compound, case, functional, remark, lower limit of log10 of the uptake-rate ratio Ru(0001)/SiOCH at 250 °C, lower limit of log10 of the uptake-rate ratio Ru(0001)/SiOCH at 350 °C, upper limit of the log10 uptake-rate ratio Ru(0001)/SiOCH at 250 °C, upper limit of the log10 uptake-rate ratio Ru(0001)/SiOCH at 350 °C
"bare Ru(0001) versus methylated amorphous SiO2 (a model of SiOCH), with 2.8 Si-CH3 and 1.4 OH per nm²", "initial uptake of tricarbonyl(trimethylenemethane)ruthenium after the inhibitor 1-hexyne (100 Pa; a full layer wherever it stays), P_prec = 10 Pa", transition-state theory on optB88-vdW//r2SCAN+rVV10 (no better than guessing on published processes), "r2SCAN+rVV10 missed its lab check on sticking probabilities; first steps on ideal surfaces, not a film's selectivity; one patch of a glass that a learned potential made; the limits are for a further step that takes 1 s or no time; the slab may have a lower form; this approach missed its lab check on selectivity; uptake on Ru(0001) may be too low; uptake on SiOCH may be too low", -68.5, -57.6, -66.8, -54.1